With DFT (PBEsol), we obtain for TaCo2Al5 [I4/mmm] a density of states N(E) averaged over approximately E$_F$ ± 0.4 eV of 0.321 states/eV per atom. With DFT (PBEsol), we obtain for a (110)-oriented surface of Ba$_3$Mg$_4$La intermetallic [P4/mmm, tetragonal] (t$_{film}$ = 5.9 Å) (remark: doubtful: this method may have relaxed the cell to another structure than the given one) a vacuum work function of 2.6 eV. Calculations on Nb$_2$Ni$_7$ intermetallic [C2/m, monoclinic] with HSE06 hybrid DFT (remark: doubtful: it includes the strain energy of another functional's geometry) yield a heat of formation of -0.1 eV atom⁻¹. With PBEsol+D3, we obtain for a neutral Cl vacancy in Cs2LuAgCl6 [Fm-3m] (40-atom cell) a net μ$_{spin}$ per cell of 1 Bohr magnetons and a largest on-site spin moment of 0.476 Bohr magnetons.